Simulation summary

| formula | space group | case | theory | result |
|---|---|---|---|---|
| parkerite-type Rh₃Bi₂Se₂ | - | - | r²SCAN+SOC | DOS near EF (about ±0.4 eV) 0.512 states/eV per atom |
| orthorhombic Ti₃WMo₂B₄ | Amm2 | neutral V_Mo, 30-atom simulation cell, with respect to the elemental phases | DFT-r2SCAN | energy of formation 4.7 eV |